Computed values

rock-salt MgO by DFT-HSE06 → calculated widest gap near the Fermi level 6.561 eV, calculated gap between filled and empty levels 6.561 eV; vs expt.: band gap 7.8 eV (direct)